Simulation summary

According to PET-OMat-S (machine-learned potential), YAg (space group Pm-3m) (remark: without LO-TO splitting) has a highest Γ-point phonon frequency of 118 cm^-1.
At the GLLB-SC level, Ta3VO10 (space group Pm) (remark: doubtful) shows an electron effective mass of 2.76 m0.